compound, symmetry, case, theory, remark, result
beta-gallium(III) oxide, -, "point defect Zn_Ga, charge +1, spin 1, on the Ga site with 4 O at a mean 1.84 Å, about Cs symmetry, nucleus: Ga with 4 O at 1.81 to 1.91 Å, 1.91 Å from the atom with the most spin, mean of 2 alike", r2SCAN on HSE06 geometries, the isotropic part lacks core polarization; in a test radical the isotropic part was over 25% off the all-electron value, isotropic ⁶⁹Ga hyperfine coupling a -32.5 MHz; axial ⁶⁹Ga hyperfine coupling b (A∥ = a + 2b) 0.53 MHz
Mo(321): cyclo[CH2CH2CH2CH2CH2]* → cyclo[CH2CH2CH2CH2CH]* + H*, -, -, harmonic transition-state theory on RPBE//rev-vdW-DF2, -, "log10 of the backward rate constant in s⁻¹ (300 °C, per site at unit coverages) 0.4; log10 of the reaction probability per collision from the gas (300 °C) -9.8"
InGaZnO4 (IGZO), P2/m, "Si_Ga-V_Ga associate, Ga and Zn ordered in rows, charge -2, C1 symmetry, local vibrational mode: the 3rd highest of 4, mostly of atoms other than the defect's Si", r²SCAN, -, share of the mode's kinetic energy (on an O 1.67 Å from the defect's Si) 0.41; share of the mode's kinetic energy (on an O 1.68 Å from the defect's Si) 0.32; share of the mode's kinetic energy (on an O 1.65 Å from the defect's Si) 0.10; share of the mode's kinetic energy (on an O 1.61 Å from the defect's Si) 0.08; share of the mode's kinetic energy (on the defect's Si) 0.07
Ni(CO)4 adsorbed on the bare (111) facet of Cu, -, "intact molecule, surface coverage 1.14 nm^-2", r2SCAN+rVV10, -, shortest bond from adsorbate Ni to surface Cu 2.52 Å; shortest bond from adsorbate C to surface Cu 1.95 Å; largest change in Ni-C bond length on adsorption 0.157 Å; largest change in C-O bond length on adsorption 0.023 Å
low quartz (silica), -, "B_Si-Cu_i associate, ground-state structure at each charge state q", r²SCAN, the supercell may bias an open shell's anisotropy; not checked against measurements, "lowest principal value of the elastic dipole (positive if it expands the crystal) (charge +1, Fermi level at the valence band top) -5.9 eV; middle principal value of the elastic dipole (positive if it expands the crystal) (charge +1, Fermi level at the valence band top) -2.4 eV; highest principal value of the elastic dipole (positive if it expands the crystal) (charge +1, Fermi level at the valence band top) 1.6 eV"
clean Si-Co-Si trilayer-terminated CoSi2(111), -, "N atom (in C6H18N3Si; bonded to 2 C and Si) of reacted SiH(NMe2)3 (split into C6H18N3Si (on Co and Si) and H (on Co)), at a coverage of 0.91/nm²", r2SCAN on r2SCAN+rVV10 geometries, other products may be lower; the hole is probably overscreened in this small cell, "Bader charge of N (with the core hole, counting its charge) -1.32 e; adsorbate's gain of Bader electrons with the core hole (which overstates the charge transfer) 0.57"
isolated neutral Ru–Ir atom pair, -, "lowest state found, E(AB) − E(A) − E(B)", scalar-relativistic LDA, not checked against measurements, interaction energy (0.9 Å apart) 396.8 eV; interaction energy (1 Å apart) 235.7 eV
a-In–Ga–Zn–O with cation ratio In:Ga:Zn = 5:1:3, -, "In atom (bonded to 6 O; 3.20 Å from the defect) at an O vacancy holding one H (charge +1; as H on metal; the missing O was bonded to 2 In, 1 Ga and 1 Zn; nearest metals Ga at 2.0 Å, In at 2.3 Å, In at 2.5 Å, Zn at 2.5 Å and In at 3.4 Å)", HSE06 on r2SCAN geometries, "such values missed their lab check, which had only other elements; a learned potential made the glass; the sign means little, as η is near 1", quadrupole coupling C_Q of ¹¹⁵In -95 MHz
diamond cubic Si, Fd-3m, "Pt on Si's site next to Zn on Si's site, net spin 0 μB at charge 0 and 1 μB at charge -1", DD-r2SCAN, -, transition level above valence band (0/-1) 0.90 eV; transition level below conduction band (0/-1) 0.25 eV
the gas-phase dissociation CCl3Br⁻ → CCl2Br⁻ + Cl, -, -, ωB97M-V//ωB97X-D3(BJ), not checked against measurements, dissociation energy at 0 K 2.23 eV
*CH3C(CH2)CH2 → *CH3C(CH)CH2 + *H on the Al/Ni-terminated NiAl(110) facet, -, -, rev-vdW-DF2, this method missed its lab check, activation barrier from the adsorbed reactant 0.79 eV
a-In–Ga–Zn–O with cation ratio In:Ga:Zn = 1:1:2, -, "O atom (bonded to 1 In, 1 Ga and 1 Zn at 1.84 to 2.17 Å) (the lower in coupling of 2 such), quenched sample no. 1, free of defects", HSE06 on r2SCAN geometries, such values missed their lab check; a learned potential made the glass, quadrupole coupling C_Q of ¹⁷O 4.95 MHz
adsorbed CH3CCH3 on Si-terminated tetragonal WSi2(112), -, -, RPBE//rev-vdW-DF2, the same calculation in rev-vdW-DF2 missed its lab check, formation energy (against CH4(g) and H2(g)) 2.86 eV
the reactant complex of the gas-phase reaction MoO2Br2 + Si(OH)(OSiH3)3 → MoO(OSi(OSiH3)3)(OH)Br2, -, singlet; second reactant: a molecular model of a lone silanol; surface modeled: silica, ωB97X-D3(BJ), -, entropy at 298 K and 1 bar relative to the separated reactants -201.0 J/(mol K); total Hirshfeld charge on the first reactant's atoms -0.02 e
"aqueous conversion of [HfF(OH)(H2O)5]²⁺ (distorted pentagonal bipyramidal, singlet) to [HfF(OH)(H2O)4]²⁺ (octahedral, singlet)", -, reaction balanced with liquid water, PBE0-D3(BJ)/SMD//B3LYP-D4 with no outer waters, not checked against measurements, standard Gibbs energy change at 25 °C 9.9 kJ/mol
the gas-phase dissociative electron attachment e⁻ + SnH(SiH3) → Sn(SiH3)⁻ + H, -, -, B2GP-PLYP-D3(BJ)//ωB97X-D3(BJ), not checked against measurements, thermochemical threshold energy at 0 K 0.99 eV